Simulation summary

WC gives Ir (+3% equibiaxial strain in (001), other strain components zero) an in-plane ρλ product of 3.717 10⁻¹⁶ Ω m² and a ρλ product along [001] of 3.981 10⁻¹⁶ Ω m².